First-principles data

Calculations on Ba on Hf's site in HfO2 (space group P42/nmc) with HSE06 (remark: this charge state isn't settled) yield a distance from the Ba atom to its nearest neighbour, O (charge 0) of 2.49 Å, a displacement of the Ba atom from the lattice site (charge 0) of 0.19 Å, a distance from the Ba atom to its nearest neighbour, O (charge -2) of 2.47 Å, a displacement of the Ba atom from the lattice site (charge -2) of 0.00 Å, a distance from the Ba atom to its nearest neighbour, O (charge -4) of 2.45 Å and a displacement of the Ba atom from the lattice site (charge -4) of 0.03 Å.
Calculations on In-site Ba (Ba_{In}) in bixbyite In₂O₃ (at the 8a Wyckoff position with 6 O nearest neighbours, average distance 2.18 Å) with DD-RSH-CAM (remark: this charge state isn't settled) yield a distance from the Ba atom to its nearest neighbour, O (charge +3) of 2.41 Å and a displacement of the Ba atom from the lattice site (charge +3) of 1.00 Å.
With DD-RSH-CAM, we obtain for Y-site Ba (Ba_{Y}) in YAG (Y₃Al₅O₁₂) (remark: this charge state isn't settled) a distance from the Ba atom to its nearest neighbour, O (charge +3) of 2.44 Å and a displacement of the Ba atom from the lattice site (charge +3) of 0.28 Å.
Calculations on Ge-site Ba (Ba_{Ge}) in α-quartz GeO₂ with r2SCAN (remark: this charge state isn't settled) yield a distance from the Ba atom to its nearest neighbour, O (charge -1) of 2.58 Å, a displacement of the Ba atom from the lattice site (charge -1) of 1.25 Å, a distance from the Ba atom to its nearest neighbour, O (charge -2) of 2.53 Å and a displacement of the Ba atom from the lattice site (charge -2) of 0.37 Å.
Calculations on Sr-site Ba (Ba_{Sr}) in Aurivillius-phase SrBi₂Ta₂O₉ (space group Cmc2₁, no. 36) with HSE06 yield a distance from the Ba atom to its nearest neighbour, O (charge 0) of 2.61 Å and a displacement of the Ba atom from the lattice site (charge 0) of 0.03 Å.